{"formula": "AuF6Rb2Tl", "sg": "Fm-3m, no. 225", "xc": "DFT-r2SCAN", "remark": "doubtful", "average distance from the Au site to its 6 nearest neighbors [Å]": 2.343}
{"formula": "AuF6NiRb2", "sg": "Fm-3m, no. 225", "xc": "DFT-r2SCAN", "remark": "doubtful", "average distance from the Au site to its 6 nearest neighbors [Å]": 2.285}
{"formula": "Au2Cr2O7", "sg": "C2/m, no. 12", "xc": "DFT-r2SCAN", "average distance from the Au site to its 6 nearest neighbors [Å]": 2.453}
{"formula": "Au2In5", "sg": "C2/m, no. 12", "xc": "DFT-PBEsol", "average distance from the Au site to its 6 nearest neighbors [Å]": 2.818}